Compound & System & Theory & Remark & Energy of the molecule beside the bond before it reacts (relative to the free gas and the empty glass) [eV] \\
\hline
a-Hf$_2$Si$_2$O$_5$N$_2$ & reaction Si-N + H2 → Si-H + H-N of one molecule with one Si-N bond, at one 1.68 Å bond picked for a low transition state, with the attacked Si bonded to 2 O and 2 N, and the leaving N to 2 Si and 1 Hf at angles of 121° and 128° to the bond & rev-vdW-DF2 on r2SCAN+rVV10 geometries & not checked against measurements; a learned potential made the glass; the search is unsure in glasses with a metal & 0.35 \\